Simulation summary

Within PBEsol, In4Cu4Te3SeS4 (space group P1) is found to have an energy of mixing from CuInSeS and CuInTeS in the P1 structure of 4.090 meV/atom.